Simulation summary

K₃SbS₃ [No. 198] by r2SCAN => bulk modulus B 18 GPa
Ba₃Ru₂O₉ [No. 15] by r²SCAN+U => bulk modulus B 73 GPa
Sr₃(AsO₄)₂ [No. 166] by r2SCAN => bulk modulus B 92 GPa
K₂La₂O(BO₃)₂ [No. 14] by r2SCAN => bulk modulus B 81 GPa
SrV2O6 [Pnma] by r²SCAN+U => bulk modulus B 84 GPa
CaB2C6 [Cmmm] by r2SCAN => bulk modulus B 138 GPa
Mn6Co5Ge [Cmmm] by r2SCAN => bulk modulus B 108 GPa
NaGd2Se3 [C2/m] by r2SCAN => bulk modulus B 56 GPa
MgAl2S4 [R-3m] by r²SCAN+rVV10 => bulk modulus B 43 GPa
Rb₂CuSb [No. 63] by r²SCAN+rVV10 => bulk modulus B 19 GPa
ordered Mg₀.₂Zn₀.₈Se [No. 156] by r²SCAN+rVV10 => bulk modulus B 63 GPa
YFe₄Al₈ [No. 139] by r2SCAN => bulk modulus B 118 GPa
Fe5(PO4)4 [P-1] by r²SCAN+U => bulk modulus B 74 GPa
MgBe₃Te₄ [No. 215] by r2SCAN => bulk modulus B 52 GPa
BeCdGe2P4 [I-4] by r2SCAN => bulk modulus B 82 GPa
LiAsTeO₆ [No. 163] by r2SCAN => bulk modulus B 83 GPa
FeCo₄Ga [No. 156] by r2SCAN => bulk modulus B 186 GPa
Sc₃In₂Se₆ [No. 12] by r²SCAN+rVV10 => bulk modulus B 45 GPa
half-Heusler TiPtSn by r²SCAN+rVV10 => bulk modulus B 156 GPa
Nb2NiSi2 [Immm] by r2SCAN => bulk modulus B 216 GPa
Ba₂CrNbO₆ [No. 194] by r2SCAN => bulk modulus B 149 GPa
AsSeS [No. 12] by r²SCAN+D4 => bulk modulus B 28 GPa
GeSb₄S₇ [No. 164] by r²SCAN+rVV10 => bulk modulus B 39 GPa
cation-ordered rock-salt Li₃NbO₄ by r2SCAN => bulk modulus B 104 GPa